TaWPd2 (P4mm) by GGA-PBEsol => density of states within about 0.2 eV of the Fermi energy 1.070 states/eV per atom, average band velocity magnitude at EF 2.695 10⁵ m/s